{"formula": "LaPt3B", "sg": "Pm-3m", "xc": "BLYP", "ΔE_f [eV/atom]": -0.75}
{"formula": "Ga2AlP2Sb", "sg": "P3m1", "case": "at p = 3 GPa", "xc": "r2SCAN", "V/N [Å³ per atom]": 22.1}
{"formula": "Au4Si", "sg": "I-42m", "xc": "r2SCAN", "remark": "without LO-TO splitting", "ω_max(Γ) [cm-1]": 314}
{"formula": "YWO4", "sg": "Cmmm", "case": "-1% isotropic strain within the (001) plane", "xc": "PBEsol", "lowest zone-centre optic mode frequency (negative when imaginary) [cm-1]": -31.74}
{"formula": "Ir2Cu2Pd", "sg": "C2/m", "xc": "LAK", "remark": "doubtful: it includes the strain energy of another functional's geometry", "enthalpy of mixing ΔH_mix from the R-3m end members Ir2Pd3 and Ir2Cu3 [meV per atom]": -44.57}
{"formula": "Hf4Au4InGa3", "sg": "P-43m", "xc": "AM05", "computed lowest direct bandgap [eV]": 0.495}
{"formula": "VFe4AlSi2", "sg": "R-3m", "xc": "r2SCAN+rVV10", "hole effective mass m_h* harmonically averaged over directions [m_e]": 0.552}
{"formula": "CaInCrF6", "sg": "P312", "xc": "PBEsol", "hole effective mass m_h* harmonically averaged over directions [m_e]": 2.739, "isotropic shear modulus μ (Hill approximation) [GPa]": 10.03, "aggregate Young's modulus Y (VRH) [GPa]": 27.28, "C11 [GPa]": 65.22, "C12 [GPa]": 45.03, "C13 [GPa]": 21.87}
{"formula": "Hf2ZrGa3Al6", "sg": "Fmmm", "case": "at p = 4 GPa", "xc": "PBEsol", "lowest zone-centre optic mode frequency (negative when imaginary) [cm-1]": 79.25}
{"formula": "Ga4NPSbAs", "sg": "I-4", "xc": "HSE06", "computed lowest direct bandgap [eV]": 1.378, "hole effective mass m_h* harmonically averaged over directions [m_e]": 0.296}
{"formula": "Sc6AlGaSi4", "sg": "C2/m", "xc": "HSE06", "density of states within about 0.4 eV of the Fermi energy [states/eV per atom]": 0.404}
{"formula": "AcScSeO6", "sg": "P312", "xc": "r2SCAN+D3(BJ)", "lowest zone-centre optic mode frequency (negative when imaginary) [cm-1]": 75.74, "average high-frequency dielectric constant": 3.785, "directionally averaged long-wavelength refractive index": 1.946, "birefringence n_∥ − n_⊥ relative to the optic axis": -0.101}
{"formula": "Zn5Ag", "sg": "P4/mmm", "xc": "LDA", "remark": "without LO-TO splitting", "ω_max(Γ) [cm-1]": 235}
{"formula": "La3Au3SbP2H3", "sg": "R3", "xc": "rMS-RPBEl", "V/N [Å³ per atom]": 18.7}
{"formula": "SrAl2Te2Se2", "sg": "Pnc2", "xc": "HSE06", "remark": "doubtful: it includes the strain energy of another functional's geometry", "enthalpy of mixing ΔH_mix from the P4/nbm end members SrAl2Te4 and SrAl2Se4 [meV per atom]": 20.19}
{"formula": "In5SnSb3Te", "sg": "P1", "xc": "PBEsol", "V/N [Å³ per atom]": 35.1}